Relaxed structures from a DFT study of a free-standing (111) film of 5 cation layers cut from cubic (Fm-3m) HfO2; bare

They can include metastable forms, forms that only their symmetry keeps from distorting, and reference structures, such as a clean host or a free molecule. Many lattices were held, and may come from another functional. Learned potentials proposed many of the starting structures, and made any amorphous part.

A film (20 Hf and 40 O atoms), relaxed in r2SCAN+rVV10:
60
Lattice="7.1274 0 0 3.5637 6.1725 0 0 0 28.1" pbc="T T F"
O 3.369 5.073 7.018
O 7.545 4.06 7.283
O 5.252 1.121 7.43
O 1.657 1.385 7.465
Hf 6.889 2.328 8.017
Hf 8.875 5.288 8.123
Hf 4.962 5.506 8.132
O 5.078 3.453 8.193
Hf 3.545 2.023 8.254
O 3.341 0.023 8.823
O 7.07 0.308 9.156
O 2.373 3.487 9.152
O 6.948 2.877 9.978
O 4.134 1.894 10.292
O 5.27 5.056 10.395
O 8.761 5.458 10.503
Hf 3.345 0.058 10.968
Hf 8.726 3.303 11.018
O 1.622 1.287 11.163
Hf 3.553 6.105 11.166
Hf 5.354 3.168 11.272
O 3.414 4.067 11.81
O 7.137 4.286 12.077
O 6.049 1.367 12.166
O 3.492 0.747 12.965
O 4.258 5.916 13.292
O 1.814 2.918 13.401
O 5.272 3.321 13.467
Hf 5.236 1.16 14.035
Hf 3.427 4.116 13.974
Hf 7.224 3.962 14.122
O 8.84 5.321 14.13
Hf 1.894 1.019 14.245
O 7.061 1.943 14.786
O 3.682 2.174 15.082
O 6.162 5.382 15.159
O 3.583 4.792 15.963
O 7.936 3.778 16.256
O 5.464 0.776 16.376
O 1.812 1.173 16.452
Hf 7.094 1.988 16.947
Hf 5.317 5.194 17.026
Hf 3.76 1.838 17.125
O 5.375 3.181 17.116
Hf 9.111 5.052 17.226
O 7.159 5.969 17.779
O 0.204 0.067 18.076
O 2.675 3.247 18.153
O 7.301 2.631 18.919
O 4.419 1.649 19.251
O 5.522 4.857 19.282
O 9.037 5.234 19.402
Hf 7.146 5.956 19.861
Hf 1.913 3.143 20.051
Hf 3.797 5.935 20.102
Hf 5.703 2.888 20.207
O 2.013 1.05 20.47
O 3.722 3.947 20.846
O 7.396 4.129 20.978
O 6.347 1.195 21.082
